Crystal, Symmetry, Case, Functional, C K-edge energy at the first inflection point (full core hole) [eV], Full-core-hole first-peak position in C 1s XAS [eV], σ_abs at the first C K-edge XAS peak (FCH) [Mb], Energy of the strongest C K-edge peak (full core hole) [eV]
LiBC, P63/mmc, "element: C, hole: whole", "r²SCAN, with a whole hole", 283.3, 284.1, 0.974, 290.5